Formula, Space group, System, Functional, Remark, Result
LaCo2B2N, I4/mmm, -, "phonons alone in r²SCAN, at 300 K", -, electron MFP at 300 K from r²SCAN 14.6 nm
LiPt, P-6m2, -, r²SCAN, -, net magnetic moment μ 0.00 μ_B/atom
RbBrCl2, Pnma, -, G0W0 from r²SCAN (with r²SCAN's spin-orbit coupling added), -, "calculated lowest direct G₀W₀ quasiparticle gap including SOC 5.34 eV; calculated Eg,dir − Eg (G0W0+SOC) 0.03 eV"
LuOCl, R-3m, -, r²SCAN, -, high-frequency dielectric constant 3.47
LaPdSi3, I4mm, -, r²SCAN+rVV10, -, V/N 18.2 A^3/atom
VRuAs, F-43m, -, HSE06, -, calculated Eg (direct) 1.93 eV
Ca2MgN, P63/mmc, -, r²SCAN, -, E_form -0.64 eV per atom
Ba2Rh3Ir2B4, Fmmm, "wavelength: 633, thickness: 10", "r²SCAN, for the best-conducting or the mean polarisation", -, lowest plasmon energy for the electric field along the most conductive direction or averaged over directions 13.11 eV
Tm4IrHg3, Cmmm, -, r²SCAN, 4f moments left out, net magnetic moment μ 0.00 μ_B/atom
ZnICl, P31, -, r²SCAN, -, high-frequency dielectric constant 3.59
Ca2In3I7, Immm, -, HSE06, -, calculated Eg 1.29 eV
Tl2CaO2, R-3m, -, "r²SCAN, averaged at 300 K", -, avg. mh* 0.90 m_0
Ge2SbTe2I3, R3m, -, r²SCAN+rVV10, -, V/N 33.5 A^3/atom
LiLaSiS4, Ama2, wavelength: 2090, "crystal optics for second-harmonic generation (r²SCAN+rVV10's bands, shifted to HSE06's gap)", -, "SHG walk-off angle (best PM direction, 2090 nm fundamental) 1.8 deg; birefringence at 2090 nm 0.075; shortest wavelength generated by phase-matched frequency doubling 558 nm"
RaAgAu, I41md, -, r²SCAN, -, V/N 31.0 A^3/atom
ordered Ga0.75Al0.25S, P21/m, -, r²SCAN, -, largest principal effective mass of holes 4.08 m_0; splitting between the top two valence bands at the VBM 1.03 eV; minimum energy separation to the next conduction band for states near the CBM 0.00 eV; smallest energy separation to the next band among states near the valence band maximum 0.61 eV